[DFT-PBEsol] Pt2AgZn (P4/mmm): electronic DOS in a window of about ±0.2 eV centered on the Fermi energy = 0.331 states/eV per atom, Voigt–Reuss–Hill shear modulus = 61.55 GPa, VRH Young's modulus = 167.1 GPa, elastic constant C11 = 308.7 GPa, elastic constant C12 = 116.9 GPa, elastic constant C13 = 172.5 GPa
[DFT (r2SCAN)] Zn5SSe3Te (R3m), on the lattice of Sn5SSe3Te: electronic DOS in a window of about ±0.2 eV centered on the Fermi energy = 0.500 states/eV per atom